Simulation summary

AlN, Ge_Al–S_N complex, charge +1, spin 1/2, about Cs symmetry, nucleus: N with 3 Al at 1.88 to 1.92 Å and 1 Ge at 1.90 Å, 1.9 Å from the atom with the most spin, mean of 2 alike by DD-PBE0 on HSE06 geometries (remark: this charge is never the stable one) → isotropic ¹⁴N hyperfine coupling a 48.2 MHz, axial ¹⁴N hyperfine coupling b (A∥ = a + 2b) 6.05 MHz, quadrupole coupling eQVzz/h of ¹⁴N 1.70 MHz, net spin on the atom (in its Voronoi cell) 0.124 electrons